With HSE06, we obtain for interstitial H near the interface of amorphous HfO2 on amorphous InGa3Zn2O8 (1.2 Å into the amorphous InGa3Zn2O8 from interface 2, bonded to 1 O at charge +1, bonded to 2 Zn at charge -1) (remark: one site in one model; shallow levels aren't counted) a stable defect charge from VBM to CBM of amorphous InGa3Zn2O8 of 1 e.
With r2SCAN+rVV10, we obtain for the band of the antisymmetric Zn-F stretch of F bonded to three Zn (mixed with the skeletal bend at Zn bonded to four F and O; skeletal bend at Zn bonded to two F and two O; 12 modes per cell) on fluorinated wurtzite ZnO(10-10), with 11.9 F per nm² (A_cell = 1.3 nm²) (remark: less sure, as it couples to atoms that were held) a contrib. of named motion to band of 42 %.
With PBEsol ΔSCF on r2SCAN+rVV10 geometries, we obtain for a Hf atom (in C9H24HfN3; bonded to 3 N, and to Si of the surface) of the adsorbed product of the step Si-H* + Hf(NEtMe)4 → Si-Hf(NEtMe)3* + HNEtMe on Si0.5Ge0.5(100)-(2×1), with one H on each dimer atom (coverage 0.82 per nm²) (remark: not checked against measurements; one random arrangement of the alloy; the product may have lower forms; less sure for a transition metal in a compound) a Hf 4f7/2 BE shift (ref. Hf bound to 4 N in gaseous TEMAH) of -0.11 eV.
With rev-vdW-DF2, we obtain for the reaction CH2NH2* → CH2* + NH2* on Al/Ir-terminated IrAl(110) (remark: not checked against measurements) a ΔEr (each adsorbed species calculated separately) of 0.11 eV.
With PBE0-D3(BJ)//ωB97X-D3(BJ), we obtain for ion-pair production in the gas phase (e + TeOBr2 → TeBr2⁺ + O⁻ + e) (remark: not checked against measurements) a thermodynamic energy threshold E_thr at 0 K of 10.58 eV.
Calculations on a C atom (in C9H24HfN3; bonded to 3 H and N; one of 3 alike) of the adsorbed product of the step O-H* + Hf(NEtMe)4 → O-Hf(NEtMe)3* + HNEtMe on surface-hydroxylated m-HfO2(001) (7.6 OH_br/nm²) (θ = 0.95 nm⁻²) with HSE06 ΔSCF on r2SCAN+rVV10 geometries (remark: its lab check passed, but had no case like this; the product may have lower forms) yield a binding energy Eb of the carbon 1s level with respect to the vacuum level of the surface without adsorbates (calibrated to one measured line) of 290.16 eV.
Calculations on an extra Zn atom in amorphous SiO2 (charge +1, Fermi level at mid-gap, mean over cells' lowest sites) with HSE06 on r2SCAN geometries (remark: not checked against measurements; a learned potential made the glass) yield a solution energy relative to a free Zn atom of 0.69 eV.
With CCSD(T)//ωB97X-D3(BJ), we obtain for ion-pair production in the gas phase (e + WH2F2 → WH2F⁺ + F⁻ + e) (remark: not checked against measurements; a ground state's spin is unsure) a thermodynamic energy threshold E_thr at 0 K of 10.94 eV.
With harmonic transition-state theory on optB88-vdW//rev-vdW-DF2, we obtain for the reaction Mo(CH2CHCH2)Cp(CO)2* → Mo(CH2CHCH2)Cp(CO)* + CO* on Mo(110) precovered with 11.4 H per nm² (lateral cell area: 1.75 nm²) (remark: the same calculation in rev-vdW-DF2 missed its lab check on clean surfaces' barriers; an adsorbed state may be short-lived; no saddle, as the path falls straight to the products; may be too fast, as any rise to the separated fragments isn't counted) a log10 of the forward rate coefficient in s⁻¹ at 200 °C of 11.8, a log10 of the forward rate coefficient in s⁻¹ at 300 °C of 12.1 and a log10 of the forward rate coefficient in s⁻¹ at 400 °C of 12.4.
With harmonic transition-state theory on RPBE//rev-vdW-DF2, we obtain for SiClF3* → SiClF2* + F* on the Si-terminated CoSi2(111) surface a log₁₀(k_−1/s⁻¹), reverse step, per site with θ = 1 for each reacting adsorbate, T = 300 °C of -0.6 and a log10 of the reactive sticking coefficient at 300 °C of -16.8.
With B2GP-PLYP-D3(BJ)//ωB97X-D3(BJ), we obtain for the fragmentation of an isolated GaCl2(NSi2H6) molecule into GaCl2⁻ and NSi2H6 upon electron attachment (remark: not checked against measurements) a thermodynamic energy threshold E_thr at 0 K of 1.04 eV.
With HSE06 on r2SCAN geometries, we obtain for an H atom (of a hydroxyl; nearest O at 0.978 and 2.07 Å; its O has Ga at 2.12 Å (which has 6 O), In at 2.18 Å (6 O), In at 2.33 Å (6 O)) at interstitial H (charge +1; as a hydroxyl; nearest metals In at 2.6 Å, In at 2.8 Å, Ga at 2.8 Å, In at 2.9 Å and Ga at 3.1 Å) in a-In–Ga–Zn–O with cation ratio In:Ga:Zn = 2:1:1 (remark: such values missed their lab check, which had only other elements; a learned potential made the glass) a ²H quadrupole coupling C_Q (eQV_zz/h) of 0.263 MHz and an EFG asymmetry parameter η of 0.06.
With HSE06 + Boltzmann transport with a constant mean free path, we obtain for ScPtSi (Pnma) (crystal structure from r2SCAN, cell edges b, a, c in order of increasing length) (remark: not checked against measurements) a relative resistivity change in a transverse magnetic field (orbital effect, averaged over three axes, B times mean free path of 100 T nm) of 1.4 %, a relative resistivity change in a transverse magnetic field (orbital effect, averaged over three axes, B times mean free path of 1000 T nm) of 33 %, a longitudinal orbital MR ratio [ρ(B) − ρ(0)]/ρ(0) at Bℓ = 100 T nm, three-axis mean of 0.83 % and a longitudinal orbital MR ratio [ρ(B) − ρ(0)]/ρ(0) at Bℓ = 1000 T nm, three-axis mean of 18 %.
Calculations on the aqueous conversion of [Hf(C2O4)(OH)2(H2O)3] (pentagonal bipyramidal, singlet, ligand bound by 2 carboxyl O) to [Hf(C2O4)(OH)2(H2O)4] (dodecahedral, singlet, ligand bound by 2 carboxyl O) (balanced by liquid water; ligand, in any protonation state: oxalate) with LC-ωPBE-D3(BJ)/SMD//B3LYP-D4 with no outer waters (remark: not checked against measurements) yield a Gibbs energy change under standard-state conditions at 25 °C of 35.6 kJ/mol.
With LAK on r2SCAN geometries, we obtain for an O atom (bonded to 1 In and 2 Ga; 2.85 Å from the defect) at interstitial H (charge -1; as H on metal; nearest metals Ga at 1.8 Å, In at 2.0 Å, Ga at 2.8 Å, Ga at 3.0 Å and Ga at 3.2 Å) in amorphous In-Ga-Zn oxide (In:Ga:Zn = 2:3:1) (remark: such values missed their lab check; a learned potential made the glass; usually not the lowest form at this charge) a C_Q(¹⁷O) of 6.00 MHz.
With harmonic transition-state theory on rev-vdW-DF2, we obtain for the reaction acac* + N2H4* → Hacac* + NH2NH* on Ni(111) (Hacac: acetylacetone (enol), acac: acetylacetonate) (remark: this method missed its lab check on barriers) a lg(kf/s⁻¹) at 200 °C, site-normalised, unit coverages of 8.5, a lg(kf/s⁻¹) at 300 °C, site-normalised, unit coverages of 9.2, a lg(kf/s⁻¹) at 400 °C, site-normalised, unit coverages of 9.6 and a log₁₀(k_−1/s⁻¹), reverse step, per site with θ = 1 for each reacting adsorbate, T = 300 °C of 8.7.